polar orthorhombic (Pca21) ZrO2 with Bi on 6.25% of the cation sites and compensating vacancies on 1.56% of the O sites, zero stress, single Zr30Bi2O63 SQS, homogeneous polarization switching via the tetragonal phase by r2SCAN (remark: the same calculation in r2SCAN+rVV10 missed its lab check; real films switch at far lower fields) => intrinsic coercive field from the path's steepest slope (forward) 9.5 MV/cm, intrinsic coercive field from the path's steepest slope (backward) 4.3 MV/cm
amorphous In-Ga-Zn oxide (In:Ga:Zn = 1:4:1), O atom (bonded to 2 Ga and 1 Zn; 2.61 Å from the defect) at an O vacancy (charge 0; the missing O was bonded to 1 In and 2 Ga; nearest metals Ga at 1.3 Å, Ga at 1.7 Å, In at 2.5 Å, Ga at 3.1 Å and Ga at 3.4 Å) by HSE06 on r2SCAN geometries (remark: such values missed their lab check; a learned potential made the glass) => quadrupole coupling C_Q of ¹⁷O 6.25 MHz
gaseous CoI(CO)3⁻, doublet, anion of: tricarbonyliodocobalt by ωB97X-D3(BJ) => Co-I distance 2.577 Å, shortest Co-C distance (center to ligand) 1.794 Å, longest Co-C distance (center to ligand) 1.816 Å, smallest C-Co-C angle 101 degrees, largest C-Co-C angle 120 degrees, smallest C-Co-I angle 110 degrees
single Ag adatom on hydroxylated α-Al2O3(0001), with 15.3 bridging OH per nm², unreacted adsorbed state by rev-vdW-DF2 (remark: the same calculation in r2SCAN+rVV10 missed its lab check) => binding energy against the free atom (positive if bound) 0.47 eV
monoclinic hafnium(IV) oxide in P21/c, point defect Ru_Hf, charge 0, spin 1, about C1 symmetry, nucleus: O with 1 Ru at 1.95 Å and 2 Hf at 2.07 to 2.09 Å, 1.95 Å from the atom with the most spin by HSE06 => principal ¹⁷O hyperfine value (smallest in size) 0.45 MHz, principal ¹⁷O hyperfine value (middle in size) 4.86 MHz, principal ¹⁷O hyperfine value (largest in size) -11.5 MHz, core-polarization part of the isotropic ¹⁷O hyperfine coupling 1.84 MHz
Y3Ge4 in Cmcm, r²SCAN geometry, a < b < c setting by r2SCAN with spin–orbit coupling => product ρλ of resistivity and mean free path (constant mean free path, along a) 24.6 ×10⁻¹⁶ Ω m², product ρλ of resistivity and mean free path (constant mean free path, along b) 39.6 ×10⁻¹⁶ Ω m², product ρλ of resistivity and mean free path (constant mean free path, along c) 27.3 ×10⁻¹⁶ Ω m², product ρλ of resistivity and mean free path (constant mean free path, from the conductivity's mean over directions) 29.3 ×10⁻¹⁶ Ω m²
H-terminated Si(001)-(2×1), reaction GaCl3(g) + H* → GaCl2* + HCl(g) (exchange with a surface group; the two bonds swap partners) at a surface Si atom, surface cell area 2.36 nm² by r2SCAN+rVV10 (remark: not checked against measurements) => activation barrier (from the adsorbed state) 1.19 eV, transition-state energy (relative to the separated reactants) 0.53 eV, reverse barrier (from the adsorbed products) 0.72 eV, overall barrier (largest rise from any state to a later one, desorption included) 1.19 eV
bare Ru(0001) surface, methanethiol adsorbed, 1.01 nm² surface unit cell by rev-vdW-DF2//r2SCAN+rVV10 (remark: this method missed its lab check on desorption) => molecular adsorption energy (negative if bound) -1.57 eV
CpH adsorbed on Si-terminated Mo3Si(110) by r2SCAN+rVV10//rev-vdW-DF2 (remark: the same calculation in rev-vdW-DF2 missed its lab check) => adsorption energy (negative if bound) -1.42 eV, formation energy (against CH4(g) and H2(g)) 5.35 eV
dipalladium silicide in P-62m, point defect Pd_Si, crystallographic Si site with multiplicity 2 and Wyckoff letter c by r2SCAN + dilute-defect thermodynamics (remark: not checked against measurements; the crystal distorts easily, so it may depend on the cell; a host atom left its site as it relaxed; may depend on the cell's size) => effective formation energy at low temperature (stoichiometric crystal) 1.34 eV
oxygen vacancy near the a-Al2O3/a-InGaZnO4 interface, 2.0 Å from interface 2 in a-Al2O3, coordinated by 2 Al by TASK (remark: one site in one model; a metastable level in HSE06; the same calculation in HSE06 missed its lab check) => transition level above valence band of amorphous InGaZnO4 (+1/0) 2.27 eV
Si(OEt)4 adsorbed on bare CoSi2(111), ending in a Si-Co-Si trilayer, molecular adsorption, coverage 0.91 nm⁻² by r2SCAN+rVV10 => shortest bond from adsorbate Si to surface Co 2.33 Å, shortest bond from adsorbate O to surface Si 1.80 Å, largest change in Si-O bond length on adsorption 0.246 Å, largest change in C-O bond length on adsorption 0.046 Å, largest change in C-C bond length on adsorption -0.010 Å
diamond-cubic germanium in Fd-3m, point defect Ba_Ge by DD-RSH-CAM (remark: a further charge may be stable; this method missed its lab check) => highest stable charge 0.00 e
TaBr* + * → Ta* + Br* on Si-terminated TaSi2(10-12), with * a surface site by RPBE//rev-vdW-DF2 (remark: this method puts whole depositions too far uphill) => reaction energy (each species adsorbed separately) 1.39 eV
nickel monosilicide in Pnma, point defect Ga_Si, rich limits from the elemental reference phases or the onset of spontaneous vacancy formation, neglecting secondary compound phases by optB86b-vdW on r2SCAN geometries (remark: not checked against measurements) => solution energy (Ni-rich, Ga from bulk Ga) -0.82 eV, solution energy (Si-rich, Ga from bulk Ga) 0.16 eV
free pair of neutral helium and bismuth atoms, zero of energy at infinitely separated atoms, lowest electronic state obtained by scalar-relativistic r2SCAN (remark: not checked against measurements; lacks spin-orbit coupling, which matters here) => interaction energy (2 Å apart) 1.545 eV, interaction energy (2.2 Å apart) 0.885 eV, interaction energy (2.4 Å apart) 0.507 eV, interaction energy (2.6 Å apart) 0.290 eV, interaction energy (2.8 Å apart) 0.165 eV, interaction energy (3 Å apart) 0.094 eV
gaseous RhBr2⁻, anion of: rhodium dibromide by ωB97M-V//ωB97X-D3(BJ) => ground-state spin multiplicity 3
gaseous SnF4(NMe3)⁺, doublet, in loosely held pieces, cation of: tetrafluoro(trimethylamine)tin by ωB97X-D3(BJ) => shortest Sn-F distance 1.866 Å, Sn-N distance 4.249 Å
PtCaGe2 in Immm, r²SCAN geometry, a < b < c setting by PBEsol => ballistic conductance per area (across the (001) plane) 0.279 ×10¹⁵ S/m², ballistic conductance per area (across the (100) plane) 0.438 ×10¹⁵ S/m², ballistic conductance per area (across the (010) plane) 0.235 ×10¹⁵ S/m², ballistic conductance per area (across the (110) plane) 0.402 ×10¹⁵ S/m², ballistic conductance per area (across the (101) plane) 0.432 ×10¹⁵ S/m², ballistic conductance per area (across the (011) plane) 0.254 ×10¹⁵ S/m²
amorphous In-Ga-Zn oxide (In:Ga:Zn = 2:1:1), H atom (of a hydroxyl; nearest O at 1.007 and 1.58 Å; its O has Ga at 1.87 Å (which has 4 O), Ga at 1.94 Å (6 O)) at interstitial H (charge +1; as a hydroxyl; nearest metals Ga at 2.3 Å, In at 2.4 Å, Ga at 2.5 Å, Ga at 2.8 Å and In at 3.0 Å) by LAK on r2SCAN geometries (remark: such values missed their lab check, which had only other elements; a learned potential made the glass) => quadrupole coupling C_Q of ²H 0.167 MHz, field-gradient asymmetry η 0.13
wurtzite-type AlN with lanthanum substituted on 16.7% of the cation sites, (0001) layer biaxially strained by +2%, one Al40La8N48 quasirandom cell, no configurational averaging by LDA (remark: the same calculation in r2SCAN+rVV10 missed its lab check) => optical permittivity perpendicular to c 5.58, optical permittivity along c 5.67
t-phase (P42/nmc) Hf0.5Zr0.5O2 with an uncompensated O-vacancy concentration of 3.12% of O sites, σ = 0, single SQS configuration, Hf16Zr16O62 by r2SCAN+rVV10 => effective coordination number of Hf 6.5, mean bond length of Hf 2.137 Å, effective coordination number of Zr 6.4, mean bond length of Zr 2.158 Å, effective coordination number of O 3.3, mean bond length of O 2.147 Å
gas-phase reaction of W(CO)5 with NH3 giving the oxidative-addition product WH(NH2)(CO)5 by ωB97X-D3(BJ) => activation entropy at 298 K and 1 bar (from separated reactants, singlet path) -138.5 J/(mol K), zero-point contribution to the activation enthalpy (from separated reactants, singlet path) -7.1 kJ/mol
C substituting for Si at the coincidence interface of tetragonal MoSi2(110) with β-Si3N4(0001), 1 solute per 0.53 nm², 3:1 surface unit cell match, twist angle 29.9°, Si3N4 strain 3.1% and 2.8% by RPBE (remark: not checked against measurements; an idealized interface, with no sites tried inside the Si3N4; the solute relaxes over 1 Å off that site) => segregation energy from a substitutional site in bulk MoSi2 (negative if bound) (most stable site) -2.25 eV